According to detailed balance with unit sticking on optB88-vdW//rev-vdW-DF2, Al(acac)I2 adsorbed on Al-terminated NiAl(100) (acac: acetylacetonate) (remark: the same calculation in rev-vdW-DF2 missed its lab check on binding energies) has a log10(kd/s⁻¹) for desorption at 200 °C of -21.7, a log10(kd/s⁻¹) for desorption at 300 °C of -14.6 and a log10(kd/s⁻¹) for desorption at 400 °C of -9.6.
At the PBEsol ΔSCF on HSE06 geometries level, a Si atom (bonded to 2 O at 1.63 to 1.64 Å and 2 Si at 2.32 to 2.36 Å; 5.8 Å from the defect's centre; 0.5 Å into the Si from the Si/SiO2 interface at the channel's upper face) at interstitial H (charge -1; 2.8 Å into the amorphous SiO2 from the Si/SiO2 interface at the channel's upper face) in a stack of ZrO2/SiO2/Si(001) (remark: atoms' shifts narrowly missed their lab check; one small model of the interface; atoms move off their sites; the frozen core made Si's shifts 12% too large in test molecules) shows a Si 2p core-level shift relative to the same atom in the defect-free structure of -0.03 eV, an initial-state component of the Si 2p CLS vs. the same atom in the defect-free cell of -0.04 eV and a final-state term of ΔEB(Si 2p) relative to the same atom in the defect-free model of 0.01 eV.